Calculated properties

formula; case; functional; result
low-cristobalite SiO₂(101) carrying 4.9 single (Q³) SiOH groups per 100 Å²; "reaction O-Zr(NEtMe)(OH)2* + H2O → O-Zr(OH)3* + HNEtMe (co-reactant's ligand exchange; following O-H* + Zr(NEtMe)4 → O-Zr(NEtMe)3* + HNEtMe and then O-Zr(NEtMe)3* + H2O → O-Zr(NEtMe)2(OH)* + HNEtMe and then O-Zr(NEtMe)2(OH)* + H2O → O-Zr(NEtMe)(OH)2* + HNEtMe; the grafted Zr is bonded to one O and one OH of the surface), A_cell = 1.63 nm²"; r²SCAN+rVV10; "ΔZPE‡ relative to the adsorbed pre-reaction complex -0.07 eV; ZPE contribution to the barrier height measured from the separated reactants 0.01 eV; change in zero-point energy upon adsorption, before any reaction 0.09 eV; vibrational zero-point energy of the separated products relative to the separated reactants 0.07 eV"
H-covered InN(0001̄) surface; reaction InCH3(g) + H* → InH(CH3)* (insertion in a surface bond) at a surface N atom, θ(H) = 3/4, in-plane cell area 1.30 nm²; r²SCAN+rVV10; "ΔE_ZPE of the intrinsic activation barrier (adsorbed state → TS) -0.17 eV; zero-point vibrational energy (ZPVE) correction to the TS energy, relative to the separated reactants -0.12 eV; ZPE(adsorbed state before reaction) − ZPE(separated reactants) 0.04 eV; ZPE correction to the reaction energy, separated reactants → product -0.06 eV"